First-principles data

compound	symmetry	case	method	remark	result
diamond cubic elemental silicon	Fd-3m	substitutional Ge adjacent to substitutional Zn (GeSi–ZnSi), net spin 2 μB at charge 0 and 1 μB at charge -1	HSE06	the spin is unsure; such values missed their lab check	accepting-mode phonon energy ħΩ for charge state 0, along the 0/-1 configuration coordinate 23 meV; structural relaxation energy of the q = -1 state from the atomic positions of the q = 0 state 0.13 eV; Huang–Rhys factor in charge state -1, starting from the geometry of charge state 0 4.9; accepting-mode phonon energy ħΩ for charge state -1, along the 0/-1 configuration coordinate 27 meV; full width at half maximum of the emission band at 0 K for electron capture at charge 0 0.11 eV
a-HfO2/1L-MoS2 heterostructure	-	O atom (bonded to 3 Hf at 2.02 to 2.21 Å; 2.2 Å from the defect's centre; 4.1 Å into the amorphous HfO2 from the interface) at an O vacancy (charge +2; 3.1 Å into the amorphous HfO2 from the interface) in a stack	HSE06 ΔSCF on HSE06+D3(BJ) geometries	atoms' shifts narrowly missed their lab check; one small model of the interface	O 1s BE shift (reference: mean peak position inside the amorphous HfO2, defect absent) 0.84 eV
parallel bilayer of H-WTe2 on PtS2 sliding from AbC AbA to AbC BcB stacking	-	sites lettered from the bottom, anions in capitals, strained to a common lattice	r²SCAN+rVV10	not checked against measurements	in-plane lattice constant 3.534 Å; in-plane biaxial strain of the PtS2 layer 0.18 %; biaxial strain of the H-WTe2 layer -0.20 %; change in the vacuum-to-vacuum electric potential difference, top minus bottom -32.4 mV; switchable out-of-plane polarization P_2D (half the absolute change in dipole per area) 0.143 pC/m; interlayer binding energy (in AbC BcB stacking) 20.99 meV/Å²
hydroxylated (101) face of α-cristobalite SiO2 with 4.9 OH nm⁻² present as single silanols	-	band of the Si-O stretch of OH bonded to Si (mixed with the motion of the slab's own bonds; bend of OH bonded to Si; the higher in wavenumber of 2 such; 6 modes per cell) at the reacting site after the step O-H* + MoOCl4 → O-MoOCl3* + HCl, 1.6 nm² cell	rev-vdW-DF2	the product may have lower forms	mean length of the bonds involved in the stretch 1.635 Å